Computed values

compound; case; functional; remark; Gibbs energy of the product complex relative to the separated reactants (25 °C) [kJ/mol]
Sc–O bond cleavage by F⁻ in the scandium silicate cluster model Sc(OH)2(H2O)-OSi(OH)3 in aqueous solution; 3 additional explicit H₂O, etchant at 1 mol L⁻¹, path starting with binding of the new group at the metal center; ωB97M-V/SMD//B3LYP-D4; "this method missed its lab check; includes the metal's uptake of water; the metal may hold too few waters; forms with a further bridge, which can be much lower, were left out"; -45.5
the aqueous cleavage of the Si-Si bond of SiH2(OH)-SiH3 (a cluster model of silicon) by NH2O⁻; 3 further explicit waters, etchant at 1 mol/L, associative path; ωB97M-V/SMD//B3LYP-D4; this method missed its lab check; -110.6
wet-etch reaction in which aqueous NH2O⁻ breaks the Si-Si bond of silicon modeled as a SiH(SiH3)(OH)-SiH3 cluster; associative pathway, 3 additional explicit waters, etchant concentration 1 mol/L; r2SCAN-D4/SMD//B3LYP-D4; this method missed its lab check; -99.3
NH4⁺-assisted Si–Ge cleavage by aqueous HF2⁻ in the SiH(GeH3)(OH)-GeH3 model of SiGe; with 3 extra water molecules treated explicitly, 1 mol L⁻¹ preassembled etchant, via an associative pathway; r2SCAN-D4/SMD//B3LYP-D4; this method missed its lab check; -77.1
aqueous cleavage of the Si-O bond of Si(OCH3)2(CH2OC(O)(CH2CH2CH3))-OCH3 by acid hydrolysis with H3O⁺; associative pathway, 3 additional explicit waters, etchant concentration 1 mol/L; PBE0-D3(BJ)/SMD//B3LYP-D4; "this method missed its lab check; probably too high, as the hydronium must stay beside the bond"; 17.2
Si-H bond scission in SiH(NH2)2-H by OH⁻ in aqueous solution, as a model of hydrogen-rich nitride or polysilazane; associative pathway, 3 additional explicit waters, etchant concentration 1 mol/L; ωB97M-V/C-PCM//B3LYP-D4; this method missed its lab check; -70.7
Si–Si hydrolysis of SiH2(OH)-SiH3 (silicon cluster model, aqueous, NH3-assisted); associative pathway, 3 additional explicit waters, etchant concentration 1 mol/L; ωB97M-V/SMD//B3LYP-D4; this method missed its lab check; -85.7
aqueous cleavage of the Si-O bond of Si(OH)3-OAs(OH)2 (a cluster model of arsenic-doped oxide) by HF with H3PO4; with 3 extra water molecules treated explicitly, 1 mol L⁻¹ preassembled etchant, via an associative pathway; ωB97M-V/C-PCM//B3LYP-D4; this method missed its lab check; -5.5
the aqueous oxidation of the Si-Ge bond of SiF3-Ge(SiH3)3 (a cluster model of SiGe) by peracetic acid; 3 further explicit waters, etchant at 1 mol/L, multistep oxidation; LC-ωPBE-D3(BJ)/SMD//B3LYP-D4; this method missed its lab check; -426.9
aqueous-phase scission of the silicon–germanium bond in Si(OH)F2-GeH3 (a molecular model for SiGe) by the OH⁻ ion; associative pathway, 3 additional explicit waters, etchant concentration 1 mol/L; LC-ωPBE-D3(BJ)/SMD//B3LYP-D4; this method missed its lab check; -138.8
Si–Si bond cleavage in Si(OH)3-Si(SiH3)2GeH3 (SiGe cluster model) by H2O in aqueous solution; in neat water with 3 additional explicit waters, associative route; PBE0-D3(BJ)/SMD//B3LYP-D4; this method missed its lab check; -66.1
the aqueous cleavage of the Al-O bond of AlF2(H2O)-OAl(OH)2(H2O) (a cluster model of Al2O3) by water; 3 further explicit waters, in pure water, hydrolysis; r2SCAN-D4/SMD//B3LYP-D4; "this method missed its lab check; includes the metal's uptake of water; the metal may hold too few waters; forms with a further bridge, which can be much lower, were left out"; -38.1
H3PO4-assisted aqueous hydrolysis of the Si-O bond of SiF3-OGe(OH)3 (a cluster model of SiGe's oxide); associative pathway, 3 additional explicit waters, etchant concentration 1 mol/L; ωB97M-V/SMD//B3LYP-D4; this method missed its lab check; 26.6
Ge–Si bond cleavage in Ge(SiH3)(OH)2-SiH3 (a cluster model of SiGe) by HF in aqueous solution; associative pathway, 6 additional explicit waters, etchant concentration 1 mol/L; LC-ωPBE-D3(BJ)/SMD//B3LYP-D4; this method missed its lab check; -3.5
Zr–O bond cleavage in Zr(OH)2F-OZr(OH)3 (a cluster model of ZrO2) by H3PO4 in aqueous solution; 3 additional explicit H₂O, etchant at 1 mol L⁻¹, path starting with binding of the new group at the metal center; ωB97M-V/SMD//B3LYP-D4; "this method missed its lab check; includes the metal's uptake of water; the metal may hold too few waters; forms with a further bridge, which can be much lower, were left out"; -115.9